HSE06 hybrid DFT predicts that HfO$_2$S$_2$Zr (#4) has a computed least direct gap of 4.37 eV. r²SCAN+rVV10 predicts that Cl$_4$H$_4$N$_4$ (#2) has a computed band gap of 2.12 eV. GGA-PBE gives B2 GaNi a density of 8.58 g/cm³, an energy above competing phases of 41 meV/atom, a cohesive energy of 4.04 eV/atom and a states at Fermi level of 0.44 per eV per atom. r2SCAN meta-GGA predicts that Al$_{12}$Mg$_{16}$Pm (#217) has a formation energy of -0.08 eV/atom.